| Formula | System | Theory | Remark | Initial-state O 1s core-level binding energy shift relative to the O average in the defect-free film [eV] | Initial-state ΔBE(O 1s) vs. the same atom without the defect [eV] |
|---|---|---|---|---|---|
| amorphous indium gallium zinc oxide with an atomic ratio of In:Ga:Zn = 1:3:6 | O atom (bonded to 1 In, 1 Ga and 2 Zn; 3.70 Å from the defect) at an O vacancy (charge +2; the missing O was bonded to 1 Ga and 2 Zn; nearest metals Zn at 2.3 Å, Zn at 2.4 Å, Zn at 2.9 Å, Ga at 3.0 Å and Ga at 3.1 Å) | DFT-r2SCAN | not checked against measurements; a learned potential made the glass; includes a lasting rearrangement of the glass; without the cell's charged background, about 0.2 eV higher per unit of positive charge; with the core hole its sign may differ | 0.54 | 0.39 |
| amorphous In-Ga oxide (In:Ga = 1:2) | O atom (bonded to 1 In and 2 Ga; 3.03 Å from the defect) at an O vacancy with one H 3.4 Å away (charge +1; as H on metal; the missing O was bonded to 1 In and 3 Ga; the metals nearest to the vacant site are Ga at 1.8 Å, Ga at 2.0 Å, Ga at 2.2 Å, In at 2.7 Å and Ga at 3.3 Å) | DFT-r2SCAN | not checked against measurements; a learned potential made the glass; without the cell's charged background, about 0.2 eV higher per unit of positive charge; with the core hole its sign may differ | 0.28 | 0.12 |